According to PBE, elpasolite AlNaK$_2$F$_6$ has a static dielectric constant ε$_0$ of 7.3.
According to PBEsol, cubic Cs3AlF6 (Fm-3m) (+1% uniaxial strain along [110]) has a static dielectric constant ε$_0$ of 12.3.
According to PBE, AuRb (Pm$\bar{3}$m, cubic) has a static dielectric constant ε$_0$ of 9.9.
At the PBEsol level, AgLi$_2$Cl$_3$ (Immm, orthorhombic) (biaxial ε$_∥$ = +1.6%, (100) plane) shows a static dielectric constant ε$_0$ of 30.6.
At the PBE level, MgCdS2 (P3m1) (-0.5% uniaxial strain along [1-100]) shows a static dielectric constant ε$_0$ of 8.1.
According to PBE+D3(BJ), ZrNCl (R-3m) (at 4.5 GPa) has a static dielectric constant ε$_0$ of 12.6.
At the PBEsol level, GeSi3O8 (C2/m) (+1% biaxial strain in the (100) plane) shows a static dielectric constant ε$_0$ of 11.8.
At the PBEsol level, Ga$_3$InP$_4$ (R3m, rhombohedral) (biaxial ε$_∥$ = -3%, (0001) plane) (remark: doubtful) shows a static dielectric constant ε$_0$ of 12.9.